{"compound": "adsorbed Si2H6 on tetragonal MoSi2(112) (Si termination, 8.1 Cl/nm² preadsorbed)", "system": "slab area 1.24 × 10⁻¹⁴ cm² per cell", "method": "rev-vdW-DF2", "remark": "the surface itself rearranges; the layer has a lower arrangement that the search missed; may include a further rebuilding of the surface", "net QTAIM charge on the adsorbate [e]": 0.03, "work function change upon adsorption, ΔΦ [eV]": -0.06, "highest-frequency harmonic mode of the adsorbate [cm⁻¹]": 2163}
{"compound": "CH3CCH2 adsorbed on the Hf/N termination of HfN(100)", "method": "rev-vdW-DF2", "net QTAIM charge on the adsorbate [e]": -0.72, "work function change upon adsorption at one adsorbate per 1.03 nm² [eV]": 0.14, "highest-frequency harmonic mode of the adsorbate [cm⁻¹]": 3006}
{"compound": "CHOH adsorbed on Ir(111) precovered with 2.9 CH2CHCH2 per nm²", "system": "1.03 nm² cell", "method": "rev-vdW-DF2", "net QTAIM charge on the adsorbate [e]": 0.03, "work function change upon adsorption, ΔΦ [eV]": 0.22, "highest-frequency harmonic mode of the adsorbate [cm⁻¹]": 3074}
{"compound": "HNMe2 adsorbed on fluorinated MgO(111), with 13.1 bridging F per nm²", "system": "non-dissociative adsorption, θ = 1.09 nm⁻²", "method": "r2SCAN+rVV10", "net atoms-in-molecules (Bader) charge on the adsorbate [e]": 0.03, "change in vacuum level on adsorption [eV]": -0.51}
{"compound": "NH2NH on the (321) surface of molybdenum precovered with 3.0 (CH3)3CN species per nm²", "system": "slab area 1.67 × 10⁻¹⁴ cm² per cell", "method": "rev-vdW-DF2", "remark": "the layer rearranges into a lower form than its reference; the search may have missed a lower arrangement of the layer", "net QTAIM charge on the adsorbate [e]": -0.52, "work function change upon adsorption, ΔΦ [eV]": -0.19, "highest-frequency harmonic mode of the adsorbate [cm⁻¹]": 3332}
{"compound": "cyclo[CH(SiH2)CHCHCHCH]* on Si/Ti-terminated Ti5Si3(0001)", "method": "rev-vdW-DF2", "remark": "the program warned about an electronic state; some starts fell apart, so it may be short-lived", "net QTAIM charge on the adsorbate [e]": -0.71, "work function change upon adsorption at one adsorbate per 1.44 nm² [eV]": -0.40, "highest-frequency harmonic mode of the adsorbate [cm⁻¹]": 3135}
{"compound": "adsorbed C2H5 on the Si-terminated (111) surface of NiSi2 at a preadsorbed Si coverage of 15.6 atoms nm⁻²", "system": "slab area 1.15 × 10⁻¹⁴ cm² per cell", "method": "rev-vdW-DF2", "remark": "the surface itself rearranges; the layer rearranges into a lower form than its reference", "net QTAIM charge on the adsorbate [e]": -0.61, "work function change upon adsorption, ΔΦ [eV]": -0.52, "highest-frequency harmonic mode of the adsorbate [cm⁻¹]": 2999}
{"compound": "chlorotrimethylsilane on the bare TaC(100) surface", "system": "non-dissociative adsorption, θ = 0.78 nm⁻²", "method": "r2SCAN+rVV10", "remark": "at best metastable, as a reacted form is lower in r2SCAN+rVV10", "net atoms-in-molecules (Bader) charge on the adsorbate [e]": -0.04, "adsorption-induced work function change [eV]": -0.77}